single Ni adatom on 1.5% biaxially tensile-strained Ta(110)
functional: r2SCAN+rVV10
remark: not checked against measurements
ΔE_hop, easy direction: 0.515 eV

an adlayer of MeCp on Al-terminated D023-ZrAl3(110), 2.45 nm² cell
functional: optB88-vdW//rev-vdW-DF2
remark: not checked against measurements
integral formation energy per adsorbate at 0.4 nm⁻², CH4(g)/H2(g) references: 5.22 eV
integral formation energy per adsorbate at 0.8 nm⁻², CH4(g)/H2(g) references: 5.25 eV
integral formation energy per adsorbate at 1.2 nm⁻², CH4(g)/H2(g) references: 5.23 eV
integral formation energy per adsorbate at 1.6 nm⁻², CH4(g)/H2(g) references: 5.23 eV
integral formation energy per adsorbate at 2.0 nm⁻², CH4(g)/H2(g) references: 5.24 eV
integral formation energy per adsorbate at 2.4 nm⁻², CH4(g)/H2(g) references: 5.29 eV

interstitial H near the interface of pseudomorphic In0.5Ga0.5As on InP(001), 3.1 Å into the In0.5Ga0.5As from interface 1, bonded to 1 As at charge +1, bonded to 1 Ga at charge -1
functional: HSE06
remark: one site in one model; this method missed its lab check
isotropic hyperfine coupling constant A_iso of the 75As nucleus with the most spin density, charge state 0: 394.3 MHz

α-cristobalite SiO2(101) slab with single (Q3) silanols at a coverage of 4.9 nm⁻², C atom (in CH5O3Si; bonded to 3 H and Si) of the adsorbed product of the step O-SiH2Me* + O3 → O-SiHMe(OOOH)* (earlier: SiH3Me binds at O-H and loses H as H2), coverage = 0.61/nm2
functional: HSE06 ΔSCF on r2SCAN+rVV10 geometries
remark: not checked against measurements; the product may have lower forms
core-level C 1s binding-energy shift (relative to C bonded to 3 H and Si in gaseous SiH3Me): -0.50 eV

rock-salt magnesium oxide, Tc_Mg, in the q = -1 charge state
functional: r2SCAN
remark: such values missed their lab check, which had only other elements; the frozen core may make Mg's shifts 10 to 20% too large
initial-state EB(defective) − EB(pristine) for Mg 2p, averaged over 9 atoms 2.9 Å from the defect center: -0.35 eV
initial-state EB(defective) − EB(pristine) for Mg 2p, averaged over 6 atoms 4.2 Å from the defect center: -0.47 eV

monoclinic hafnia, H_i–W_Hf complex, total spin moment of 2 μB in the +1 charge state and 1 μB in the 0 charge state, with a metastable structure in the +1 charge state
functional: HISS
remark: one vibration describes it poorly; the host also self-traps holes; such values missed their lab check
photoluminescence linewidth at 0 K for recombination of a valence-band hole with the defect in charge state 0: 0.55 eV

Hf(N(CH3)2)2Cp(NH) adsorbed on Hf/N-terminated HfN(100)
functional: RPBE//rev-vdW-DF2
remark: the same calculation in rev-vdW-DF2 missed its lab check
reaction energy to form it from solid hafnium and gaseous CH4, NH3 and H2: 8.06 eV

GaAs (111)B (clean, 2x2 reconstruction), reaction H2S(g) → SH* + H* (dissociative adsorption) at two atoms of one trimer (bare As and bare As), 1.66 nm² surface cell
functional: HSE06-D3(BJ)//r2SCAN+rVV10
remark: r2SCAN+rVV10 missed its lab check on barriers; other bonds change too
reverse activation energy: 0.23 eV

bare Co(0001), C atom (bonded to O and Co, and to 3 Co of the surface; one of 2 alike) of intact adsorbed CoCp(CO)2, coverage 1.19 per nm²
functional: r2SCAN ΔSCF on r2SCAN+rVV10 geometries
remark: its lab check passed, but had no case like this
C 1s BE (vs. EF, one-point calibration to experiment): 285.38 eV

α-Al2O3 (space group R-3c), Ta on Al's site, net spin 1 μB at charge -3 and 0 μB at charge -4, in a metastable form at charge -3
functional: DD-r2SCAN
remark: one charge is never the lowest (negative U); an unsure charge correction; such values missed their lab check
vertical emission energy for radiative electron capture at charge state -3: 0.72 eV
vertical absorption energy for exciting an electron from the defect at charge -4 to the conduction band: 3.17 eV
vertical emission energy for radiative capture of a hole by the defect in charge state -4: 6.98 eV
vertical absorption energy for exciting a valence band electron to the defect at charge -3: 9.43 eV

β-Si3N4(10-10) with 4.5 NH2 and 4.5 NH per nm², Cl atom (bonded to Al; accepting 2 H bonds from N) of intact adsorbed AlMe2Cl, coverage 0.76 per nm²
functional: HSE06 ΔSCF on r2SCAN+rVV10 geometries
remark: its lab check passed, but had no case like this
Cl 2p3/2 binding energy (referenced to the vacuum level of the adsorbate-free surface, calibrated to one measured line): 203.14 eV

B-site-doped BAs (F-43m) with 5.7×10²⁰ Mg atoms per cm³ (1.56% of that sublattice), periodic charge-neutral doping, pristine r2SCAN lattice constants, SOC not included
functional: TASK on r2SCAN geometries
remark: the same calculation in HSE06 missed its lab check; the mass is rough, as the band is strongly mixed
optical effective mass of holes m*_opt: 0.355 m0
bare plasma frequency ωp: 1.49 eV

N2 on the dmpd-covered Ru(0001) surface (1.3 dmpd nm⁻²), 1.59 nm² cell, dmpd: 2,4-dimethylpentadienyl
functional: r2SCAN+rVV10//rev-vdW-DF2
remark: the same calculation in rev-vdW-DF2 missed its lab check on clean surfaces
E_ads (negative if bound): -0.85 eV

isolated Al adatom at the A-type step (square microfacet) of Rh(111)
functional: transition-state theory on RPBE with PBEsol's prefactor
remark: the same calculation in r2SCAN+rVV10 missed its lab check on barriers
hopping rate per path for step descent at 25 °C: 290000 s⁻¹
hopping rate per path for step descent at 100 °C: 7.6e+06 s⁻¹
hopping rate per path for step descent at 250 °C: 3.2e+08 s⁻¹
hopping rate per path for step descent at 400 °C: 2.5e+09 s⁻¹

(Mg, Sn)-codoped w-GaN with Mg on 16.7% and Sn on 16.7% of cation sites, zero stress, one Ga32Mg8Sn8N48 special quasirandom structure (SQS)
functional: r2SCAN+rVV10
average Born effective charge of N perpendicular to the c axis: -2.62 e
average Born effective charge of N along the c axis: -2.76 e

bare Ti(0001), ordered monolayer of the thiol C4H10S (R-SH → RS* + ½ H2, R = butyl)
functional: BEEF-vdW on rev-vdW-DF2 geometries
remark: not checked against measurements; r2SCAN+rVV10's magnetism here may be an artefact; a small difference, which magnifies errors; at one density or more, without spin, though the layer may be magnetic
ΔE_rxn per additional molecule for a coverage change from 3.85 to 4.49 nm⁻² (exothermic if negative): -1.9 eV
ΔE_rxn per additional molecule for a coverage change from 4.49 to 5.39 nm⁻² (exothermic if negative): -2.6 eV